DFT results

Q: What does rev-vdW-DF2 give for HI adsorbed on Al-terminated Al3Ta(110) precovered with 6.5 I per nm² (1.4 nm² cell) (remark: the layer has a lower arrangement that the search missed)?
A: The I-H bond length of the adsorbed species is 1.65 Å.